{"formula": "clean TiN(100) surface", "case": "reaction RuO4 → RuO3* + O* at a full inhibitor layer of benzenethiol (bound by PhSH → C6H5S* + ½ H2; 2.8 per nm²), less one molecule per cell,, in-plane cell area 1.78 nm², pressure of the gas 10 Pa", "xc": "transition-state theory on r2SCAN+rVV10", "remark": "not checked against measurements; from a constrained structure, not a true saddle; the inhibitors move aside, over an unknown barrier; with estimated vibrations", "log10 of the reaction probability per surface collision at 250 °C": 0.0}
{"formula": "the gas-phase protolysis MoO2Cl2 + CH3CH(CH3)OH → MoO2(CH3CH(CH3)O)Cl + HCl", "xc": "transition-state theory with Eckart tunneling on ωB97M-V//ωB97X-D3(BJ)", "remark": "this method missed its lab check on rates", "base-10 logarithm of the high-pressure-limit probability of reaction per collision at 100 °C": -8.7, "base-10 logarithm of the high-pressure-limit probability of reaction per collision at 200 °C": -8.2, "base-10 logarithm of the high-pressure-limit probability of reaction per collision at 300 °C": -7.9, "base-10 logarithm of the high-pressure-limit probability of reaction per collision at 400 °C": -7.6}
{"formula": "gas-phase reaction MoOF4 + C6H5OH → Mo(OC6H5)(OH)F4", "case": "second reactant: a molecular model of a phenolic hydroxyl; surface modeled: an oxidised carbon mask, or a resist", "xc": "transition-state theory with Eckart tunneling on ωB97M-V//ωB97X-D3(BJ) (ωB97X-V for some structures)", "remark": "not checked against measurements", "base-10 logarithm of the high-pressure-limit probability of reaction per collision at 100 °C": -19.1, "base-10 logarithm of the high-pressure-limit probability of reaction per collision at 200 °C": -16.4, "base-10 logarithm of the high-pressure-limit probability of reaction per collision at 300 °C": -14.6, "base-10 logarithm of the high-pressure-limit probability of reaction per collision at 400 °C": -13.3}
{"formula": "gas-phase reaction Ru(chd)(CO)2 + Si(OH)(OSiH3)3 → RuH(OSi(OSiH3)3)(chd)(CO)2", "case": "second reactant: a molecular model of a lone silanol; surface modeled: silica; chd: 1,3-cyclohexadiene", "xc": "transition-state theory with Eckart tunneling on ωB97M-V//ωB97X-D3(BJ)", "remark": "not checked against measurements; part of the path wasn't followed, so the barrier may be higher", "base-10 logarithm of the high-pressure-limit probability of reaction per collision at 100 °C": -15.9, "base-10 logarithm of the high-pressure-limit probability of reaction per collision at 200 °C": -14.3, "base-10 logarithm of the high-pressure-limit probability of reaction per collision at 300 °C": -13.3, "base-10 logarithm of the high-pressure-limit probability of reaction per collision at 400 °C": -12.6}
{"formula": "the gas-phase abstraction Ni(tmeda)Cl2 + OH → Ni(CH3N(CH3)CH2CHN(CH3)CH3)Cl2 + H2O", "case": "tmeda: tetramethylethylenediamine", "xc": "transition-state theory with Eckart tunneling on ωB97M-V//ωB97X-D3(BJ)", "remark": "not checked against measurements; spin-contaminated", "base-10 logarithm of the high-pressure-limit probability of reaction per collision at 100 °C": -10.8, "base-10 logarithm of the high-pressure-limit probability of reaction per collision at 200 °C": -9.6, "base-10 logarithm of the high-pressure-limit probability of reaction per collision at 300 °C": -8.7, "base-10 logarithm of the high-pressure-limit probability of reaction per collision at 400 °C": -8.1}
{"formula": "the gas-phase abstraction Al(CH3)3 + OH → Al(CH2)(CH3)2 + H2O", "xc": "transition-state theory with Eckart tunneling on ωB97M-V//ωB97X-D3(BJ)", "remark": "in ωB97M-V at 300 °C it's limited by collisions, so only an upper bound; overstated, as the saddle lies below the reactants; the pair may be trapped as a complex", "base-10 logarithm of the high-pressure-limit probability of reaction per collision at 100 °C": 0.0, "base-10 logarithm of the high-pressure-limit probability of reaction per collision at 200 °C": 0.0, "base-10 logarithm of the high-pressure-limit probability of reaction per collision at 300 °C": 0.0, "base-10 logarithm of the high-pressure-limit probability of reaction per collision at 400 °C": 0.0}
{"formula": "clean Mo(110)", "case": "reaction MoO2Cl2 → MoO2Cl* + Cl* at a full inhibitor layer of trimethoxy(phenyl)silane (bound by SiPh(OMe)3 → SiC9H13O3* + ½ H2; 1.3 per nm²), less one molecule per cell,, in-plane cell area 1.54 nm², pressure of the gas 10 Pa", "xc": "transition-state theory on r2SCAN+rVV10", "remark": "not checked against measurements; an upper limit; with estimated vibrations", "log10 of the reaction probability per surface collision at 400 °C": 0.0}
{"formula": "amorphous Al₂O₃ film surface with an areal OH density of 7.2/nm²", "case": "reaction Mo(C6H6)2 → Mo(C6H6)* + C6H6, in-plane cell area 1.11 nm², pressure of the gas 10 Pa", "xc": "transition-state theory on rev-vdW-DF2//r2SCAN+rVV10", "remark": "this method missed its lab check on sticking probabilities; a higher saddle may lie on the way; a lower path may exist; a structure isn't fully relaxed; an upper limit; one patch of a glass that a learned potential made; the slab has a lower form", "log10 of the reaction probability per surface collision at 250 °C": -13.8}
{"formula": "amorphous Si₃N₄ surface with 4.3 NH₂ nm⁻² and 4.3 NH nm⁻²", "case": "reaction N-H* + Ru(EtCp)(dmpd) → N-Ru(EtCp)* + Hdmpd (Ru(EtCp)(dmpd) = (2,4-dimethylpentadienyl)(ethylcyclopentadienyl)ruthenium) at a full inhibitor layer of acetylacetone (enol) (bound by Hacac + NH2* → C5H7O2* + NH3; 3.4 per nm²), less one molecule per cell,, in-plane cell area 1.16 nm², pressure of the gas 10 Pa", "xc": "transition-state theory on HSE06-D3(BJ)//r2SCAN+rVV10", "remark": "not checked against measurements; a higher saddle may lie on the way; from a constrained structure, not a true saddle; its edge-sharing tetrahedra may be unusually reactive; one patch of a glass that a learned potential made; the constraint may raise the top; the slab has a lower form; with estimated vibrations", "log10 of the reaction probability per surface collision at 250 °C": -28.5}
{"formula": "monoclinic ZrO₂(1̄11), hydroxylated (4.5 bridging OH per nm²)", "case": "reaction OH* + aniline → NHPh* + H2O, in-plane cell area 1.33 nm², pressure of the gas 10 Pa", "xc": "transition-state theory on r2SCAN+rVV10", "remark": "this method missed its lab check on sticking probabilities", "log10 of the reaction probability per surface collision at 250 °C": -1.7}
{"formula": "amorphous TiO₂ film surface with an areal OH density of 4.1/nm²", "case": "reaction [C2H5O]* + MoO2Cl2 → Cl* + [C2H5O]MoO2Cl at a full inhibitor layer of ethanol (bound by EtOH + OH* → C2H5O* + H2O; 4.1 per nm²), less one molecule per cell,, in-plane cell area 1.46 nm², pressure of the gas 10 Pa", "xc": "transition-state theory on r2SCAN+rVV10", "remark": "not checked against measurements; no saddle was found; one patch of a glass that a learned potential made; the products lie above the transition state; with estimated vibrations", "log10 of the reaction probability per surface collision at 400 °C": 0.0}
{"formula": "the gas-phase abstraction NiCl2 + CH3 → NiCl + CH3Cl", "xc": "transition-state theory with Eckart tunneling on ωB97M-V//ωB97X-D3(BJ)", "remark": "not checked against measurements; overstated, as the saddle lies below the reactants", "base-10 logarithm of the high-pressure-limit probability of reaction per collision at 100 °C": -0.1, "base-10 logarithm of the high-pressure-limit probability of reaction per collision at 200 °C": -0.5, "base-10 logarithm of the high-pressure-limit probability of reaction per collision at 300 °C": -0.9, "base-10 logarithm of the high-pressure-limit probability of reaction per collision at 400 °C": -1.3}
{"formula": "gas-phase formation of CuH and Al(CH₃)₂Cl from CuCl and AlH(CH₃)₂ via ligand exchange", "xc": "transition-state theory with Eckart tunneling on ωB97M-V//ωB97X-D3(BJ)", "remark": "not checked against measurements; in ωB97M-V at 300 °C it's limited by collisions, so only an upper bound; overstated, as the saddle lies below the reactants; the pair may be trapped as a complex", "base-10 logarithm of the high-pressure-limit probability of reaction per collision at 100 °C": 0.0, "base-10 logarithm of the high-pressure-limit probability of reaction per collision at 200 °C": 0.0, "base-10 logarithm of the high-pressure-limit probability of reaction per collision at 300 °C": 0.0, "base-10 logarithm of the high-pressure-limit probability of reaction per collision at 400 °C": 0.0}
{"formula": "amorphous SiO₂ film surface with an areal OH density of 4.1/nm²", "case": "reaction O-H* + Ru(EtCp)(NC4H4) → O-Ru(EtCp)* + pyrrole (Ru(EtCp)(NC4H4) = (ethylcyclopentadienyl)(pyrrolyl)ruthenium) at a full inhibitor layer of bis(dimethylamino)dimethylsilane (bound by SiMe2(NMe2)2 + H* → SiC4H12N* + C2H7N; 2.1 per nm²), in-plane cell area 1.45 nm², pressure of the gas 10 Pa", "xc": "transition-state theory on r2SCAN+rVV10", "remark": "not checked against measurements; no saddle was found; one patch of a glass that a learned potential made; the products lie above the transition state; the slab has a lower form; with estimated vibrations", "log10 of the reaction probability per surface collision at 250 °C": -12.9}
{"formula": "Cu₂O(100) surface bearing 5.6 bridging OH groups per nm², representing the native oxide of copper", "case": "reaction O-H* + MoCl5 → O-MoCl4* + HCl at a full inhibitor layer of (dimethylamino)trimethylsilane (bound by SiMe3(NMe2) + H* → SiC3H9* + C2H7N; 2.8 per nm²), in-plane cell area 1.43 nm², pressure of the gas 10 Pa", "xc": "transition-state theory on r2SCAN+rVV10", "remark": "not checked against measurements; an unconfirmed saddle; with estimated vibrations", "log10 of the reaction probability per surface collision at 400 °C": -11.6}
{"formula": "gas-phase formation of MoH(O)Cl₃ and Al(CH₃)₂Cl from MoOCl₄ and AlH(CH₃)₂ via ligand exchange", "xc": "transition-state theory with Eckart tunneling on ωB97M-V//ωB97X-D3(BJ)", "remark": "not checked against measurements; in ωB97M-V at 300 °C it's limited by collisions, so only an upper bound; a lower saddle may exist; overstated, as the saddle lies below the reactants", "base-10 logarithm of the high-pressure-limit probability of reaction per collision at 100 °C": 0.0, "base-10 logarithm of the high-pressure-limit probability of reaction per collision at 200 °C": 0.0, "base-10 logarithm of the high-pressure-limit probability of reaction per collision at 300 °C": 0.0, "base-10 logarithm of the high-pressure-limit probability of reaction per collision at 400 °C": 0.0}
{"formula": "the gas-phase reaction Si(CH3)2(N(CH3)2)2 + cyclo[CH2SiH2CH2SiH2] → Si(CH3)2(N(CH3)2)(CH2SiH2CH2SiH2N(CH3)2)", "case": "second reactant: a molecular model of a carbosilane ring of two Si; surface modeled: a low-k organosilicate", "xc": "transition-state theory with Eckart tunneling on ωB97M-V//ωB97X-D3(BJ)", "remark": "not checked against measurements", "base-10 logarithm of the high-pressure-limit probability of reaction per collision at 100 °C": -28.9, "base-10 logarithm of the high-pressure-limit probability of reaction per collision at 200 °C": -24.4, "base-10 logarithm of the high-pressure-limit probability of reaction per collision at 300 °C": -21.5, "base-10 logarithm of the high-pressure-limit probability of reaction per collision at 400 °C": -19.4}
{"formula": "bare W(110)", "case": "reaction HfCp(NMe2)3 → C11H22HfN3* + H* (by C-H scission; HfCp(NMe2)3 = (cyclopentadienyl)tris(dimethylamido)hafnium) at a full inhibitor layer of methanethiol (bound by MeSH → CH3S* + ½ H2; 8.1 per nm²), less one molecule per cell,, 1.48 nm² cell, gas at 10 Pa", "xc": "transition-state theory on rev-vdW-DF2//r2SCAN+rVV10", "remark": "not checked against measurements; an unconfirmed saddle; the reference layer relaxed to a lower form; with estimated vibrations", "log10 of the reaction probability per surface collision at 250 °C": -27.4}
{"formula": "gas-phase reaction MoOF4 + SiCl(OSiH3)3 → Mo(OSi(OSiH3)3)ClF4", "case": "second reactant: a molecular model of a chloride; surface modeled: silica", "xc": "transition-state theory with Eckart tunneling on ωB97M-V//ωB97X-D3(BJ)", "remark": "not checked against measurements", "base-10 logarithm of the high-pressure-limit probability of reaction per collision at 100 °C": -24.3, "base-10 logarithm of the high-pressure-limit probability of reaction per collision at 200 °C": -20.7, "base-10 logarithm of the high-pressure-limit probability of reaction per collision at 300 °C": -18.3, "base-10 logarithm of the high-pressure-limit probability of reaction per collision at 400 °C": -16.6}
{"formula": "gas-phase reaction WF₆ + HCOOH → W(HCOO)F₅ + HF", "xc": "transition-state theory with Eckart tunneling on ωB97M-V//ωB97X-D3(BJ) (ωB97X-V for some structures)", "remark": "this method missed its lab check on rates", "base-10 logarithm of the high-pressure-limit probability of reaction per collision at 100 °C": -13.4, "base-10 logarithm of the high-pressure-limit probability of reaction per collision at 200 °C": -11.6, "base-10 logarithm of the high-pressure-limit probability of reaction per collision at 300 °C": -10.4, "base-10 logarithm of the high-pressure-limit probability of reaction per collision at 400 °C": -9.5}
{"formula": "gas-phase reaction SiHCl₃ + HN(CH₃)₂ → SiCl₃N(CH₃)₂ + H₂", "xc": "transition-state theory with Eckart tunneling on ωB97M-V//ωB97X-D3(BJ)", "remark": "this method missed its lab check on rates", "base-10 logarithm of the high-pressure-limit probability of reaction per collision at 100 °C": -21.9, "base-10 logarithm of the high-pressure-limit probability of reaction per collision at 200 °C": -18.6, "base-10 logarithm of the high-pressure-limit probability of reaction per collision at 300 °C": -16.4, "base-10 logarithm of the high-pressure-limit probability of reaction per collision at 400 °C": -14.7}
{"formula": "the gas-phase addition Mo((CH3)3CN)2(N(CH3)2)2 + H2O → Mo((CH3)3CNH)((CH3)3CN)(N(CH3)2)2(OH)", "xc": "transition-state theory with Eckart tunneling on ωB97M-V//ωB97X-D3(BJ)", "remark": "not checked against measurements; may be far slower at low pressure", "base-10 logarithm of the high-pressure-limit probability of reaction per collision at 100 °C": -12.4, "base-10 logarithm of the high-pressure-limit probability of reaction per collision at 200 °C": -11.0, "base-10 logarithm of the high-pressure-limit probability of reaction per collision at 300 °C": -10.1, "base-10 logarithm of the high-pressure-limit probability of reaction per collision at 400 °C": -9.4}
{"formula": "oxidative addition reaction Ru(CO)₃ + CH₃CH₂I → Ru(C₂H₅)I(CO)₃ in the gas phase", "xc": "transition-state theory with Eckart tunneling on ωB97M-V//ωB97X-D3(BJ)", "remark": "this method missed its lab check on rates; a lower saddle may exist; part of the path wasn't followed, so the barrier may be higher; overstated, as the saddle lies below the reactants; may be far slower at low pressure; backside and radical paths weren't searched", "base-10 logarithm of the high-pressure-limit probability of reaction per collision at 100 °C": 0.0, "base-10 logarithm of the high-pressure-limit probability of reaction per collision at 200 °C": -0.1, "base-10 logarithm of the high-pressure-limit probability of reaction per collision at 300 °C": -0.5, "base-10 logarithm of the high-pressure-limit probability of reaction per collision at 400 °C": -1.3}
{"formula": "abstraction WF₅(g) + H(g) → WF₄(g) + HF(g)", "xc": "transition-state theory with Eckart tunneling on ωB97M-V//ωB97X-D3(BJ)", "remark": "not checked against measurements; spin-contaminated; strong spin-orbit coupling is left out", "base-10 logarithm of the high-pressure-limit probability of reaction per collision at 100 °C": -11.3, "base-10 logarithm of the high-pressure-limit probability of reaction per collision at 200 °C": -9.9, "base-10 logarithm of the high-pressure-limit probability of reaction per collision at 300 °C": -8.8, "base-10 logarithm of the high-pressure-limit probability of reaction per collision at 400 °C": -8.0}
{"formula": "gas-phase reaction H2O + SiH(OSiH3)3 → H2 + Si(OH)(OSiH3)3", "case": "second reactant: a molecular model of a hydride; surface modeled: silica", "xc": "transition-state theory with Eckart tunneling on ωB97M-V//ωB97X-D3(BJ)", "remark": "not checked against measurements", "base-10 logarithm of the high-pressure-limit probability of reaction per collision at 100 °C": -23.3, "base-10 logarithm of the high-pressure-limit probability of reaction per collision at 200 °C": -19.4, "base-10 logarithm of the high-pressure-limit probability of reaction per collision at 300 °C": -16.8, "base-10 logarithm of the high-pressure-limit probability of reaction per collision at 400 °C": -14.9}
{"formula": "reaction of In(CH₃)₃ with SiH₂Cl₂ to form In(SiHCl₂)(CH₃)₂ and CH₄ in the gas phase", "xc": "transition-state theory with Eckart tunneling on ωB97M-V//ωB97X-D3(BJ)", "remark": "not checked against measurements", "base-10 logarithm of the high-pressure-limit probability of reaction per collision at 100 °C": -25.1, "base-10 logarithm of the high-pressure-limit probability of reaction per collision at 200 °C": -21.2, "base-10 logarithm of the high-pressure-limit probability of reaction per collision at 300 °C": -18.5, "base-10 logarithm of the high-pressure-limit probability of reaction per collision at 400 °C": -16.5}
{"formula": "the gas-phase protolysis Si(CH3)3(N(CH3)2) + HI → SiI(CH3)2(N(CH3)2) + CH4", "xc": "transition-state theory with Eckart tunneling on ωB97M-V//ωB97X-D3(BJ)", "remark": "this method missed its lab check on rates", "base-10 logarithm of the high-pressure-limit probability of reaction per collision at 100 °C": -20.0, "base-10 logarithm of the high-pressure-limit probability of reaction per collision at 200 °C": -16.8, "base-10 logarithm of the high-pressure-limit probability of reaction per collision at 300 °C": -14.7, "base-10 logarithm of the high-pressure-limit probability of reaction per collision at 400 °C": -13.2}
{"formula": "gas-phase formation of TaBr₄Cl and SiBrCl₃ from TaBr₅ and SiCl₄ via ligand exchange", "xc": "transition-state theory with Eckart tunneling on ωB97M-V//ωB97X-D3(BJ)", "remark": "not checked against measurements", "base-10 logarithm of the high-pressure-limit probability of reaction per collision at 100 °C": -18.7, "base-10 logarithm of the high-pressure-limit probability of reaction per collision at 200 °C": -15.9, "base-10 logarithm of the high-pressure-limit probability of reaction per collision at 300 °C": -14.1, "base-10 logarithm of the high-pressure-limit probability of reaction per collision at 400 °C": -12.9}
{"formula": "amorphous Ta₂O₅ film surface with an areal OH density of 4.7/nm²", "case": "reaction C4H10O3P* + H2O → BuPO3H2 + OH* at a full inhibitor layer of butylphosphonic acid (bound by BuPO3H2 + OH* → PC4H10O3* + H2O; 4.7 per nm²), in-plane cell area 1.27 nm², pressure of the gas 10 Pa", "xc": "transition-state theory on ωB97M-V//r2SCAN+rVV10", "remark": "r2SCAN+rVV10 missed its lab check on layers' densities and losses; a higher saddle may lie on the way; no saddle was found; one patch of a glass that a learned potential made; the barrier from the intact adsorbed state is unknown; the reference surface relaxed to a lower form; the slab has a lower form", "log10 of the reaction probability per surface collision at 250 °C": -11.1}
{"formula": "bare Cu(111)", "case": "reaction [CH3S]* + HfCl4 → Cl* + [CH3S]HfCl3 at a full inhibitor layer of methanethiol (bound by MeSH → CH3S* + ½ H2; 6.1 per nm²), less one molecule per cell,, 1.48 nm² cell, gas at 10 Pa", "xc": "transition-state theory on optB88-vdW//r2SCAN+rVV10", "remark": "not checked against measurements; no saddle was found; the products lie above the transition state; with estimated vibrations", "log10 of the reaction probability per surface collision at 250 °C": -4.7}
{"formula": "amorphous HfO₂ film surface with an areal OH density of 6.7/nm²", "case": "reaction OH* + Hthd → thd* + H2O (Hthd = 2,2,6,6-tetramethyl-3,5-heptanedione (enol)), in-plane cell area 2.39 nm², pressure of the gas 10 Pa", "xc": "transition-state theory on r2SCAN+rVV10", "remark": "this method missed its lab check on sticking probabilities; no saddle was found; one patch of a glass that a learned potential made; with estimated vibrations", "log10 of the reaction probability per surface collision at 250 °C": 0.0}
{"formula": "the gas-phase silylation TaBr5 + SiH4 → Ta(SiH3)Br4 + HBr", "xc": "transition-state theory with Eckart tunneling on ωB97M-V//ωB97X-D3(BJ)", "remark": "not checked against measurements", "base-10 logarithm of the high-pressure-limit probability of reaction per collision at 100 °C": -22.0, "base-10 logarithm of the high-pressure-limit probability of reaction per collision at 200 °C": -18.0, "base-10 logarithm of the high-pressure-limit probability of reaction per collision at 300 °C": -15.4, "base-10 logarithm of the high-pressure-limit probability of reaction per collision at 400 °C": -13.5}